{"formula": "tetragonal BaSrNi2Si2", "sg": "P4mm", "xc": "DFT (r2SCAN)", "lowest optical phonon frequency at Γ (imaginary shown as negative) [cm^-1]": 68.56}
{"formula": "monoclinic InIBr2", "sg": "Cm", "xc": "r2SCAN+D3(BJ)", "ω_max(Γ) of the simulation cell [cm^-1]": 192.3}